Simulation summary

| crystal | system | method | remark | result |
|---|---|---|---|---|
| near-interface V_O, SiO2 on Si-strained Si0.5Ge0.5(001) | 2.0 Å into the amorphous SiO2 from interface 1, total charge 0, reaction: Si-Si + HF → Si-F + H-Si | r²SCAN | one path at one site in one model; an end point may not be fully relaxed; more than one step, with one saddle converged; not checked against measurements | forward barrier height 1.06 eV |
| Si dangling bond with three C back bonds near the interface of SiO2 on 4H-SiC{0001} polar faces | 0.8 Å into the 4H-SiC from interface 1, the Si face, (0001), of 4H-SiC against SiO2, total charge 0, reaction: Si-H → bare Si + H on a nearby anion | HSE | one path at one site in one model; this method missed its lab check | forward barrier height 3.03 eV; reverse barrier 0.06 eV; energy change of the reaction (products minus reactants) 2.97 eV |